[RPBE//r2SCAN+rVV10] TiN(111), with a full layer of NH in the places of the next N, etch step *Ti + *NH2 + HF(g) → *Ti-F + NH3(g) (HF turning NH2 into NH3; once the site has reacted with 1 HF), surface area of 0.93 nm² per cell (remark: not checked against measurements): forward activation barrier starting from the adsorbed reactant = 0.37 eV, ΔETS (relative to the separated reactants) = 0.12 eV, Ea,rev (from the adsorbed products) = 0.33 eV
[HSE06-D3(BJ)//r2SCAN+rVV10] bare α-quartz SiO2(0001), closed by siloxane bridges, reaction SiMe3(NMe2) → SiMe3* + NMe2* (dissociative adsorption), A = 1.44 nm² per surface cell (remark: r2SCAN+rVV10 missed its lab check on barriers; may be largely strain): surface reaction barrier from the adsorbed reactant, E_act = 3.53 eV, energy of the transition state above the separated reactants = 2.93 eV, reverse activation energy = 0.11 eV, overall reaction barrier, maximum energy rise from any state to a subsequent state = 3.53 eV
[r2SCAN+rVV10] hydrogen-covered germanium (111) surface, reaction Si3H8(g) + H* → Si2H5* + SiH4(g) (exchange with a surface group; the molecule's Si atom gives one of its own H atoms to the leaving group, and takes the surface's) at a surface Ge atom, A = 1.25 nm² per surface cell (remark: not checked against measurements): surface reaction barrier from the adsorbed reactant, E_act = 1.68 eV, energy of the transition state above the separated reactants = 1.40 eV, activation energy of the reverse reaction starting from the adsorbed products = 2.05 eV, overall kinetic barrier for reaction and desorption (largest cumulative climb between any state and a later one) = 1.68 eV
[HSE06-D3(BJ)//r2SCAN+rVV10] clean Si(001)-(2×1) surface with a nearby Ge atom in the nearest equivalent top site without a bond to the reaction site, reaction GeH4(g) → GeH3* + H* (dissociative adsorption) at the two atoms of one dimer (bare Si and bare Si), A = 2.36 nm² per surface cell (remark: r2SCAN+rVV10 missed its lab check on barriers): surface reaction barrier from the adsorbed reactant, E_act = 0.47 eV, energy of the transition state above the separated reactants = -0.18 eV, reverse activation energy = 2.25 eV, overall reaction barrier, maximum energy rise from any state to a subsequent state = 0.47 eV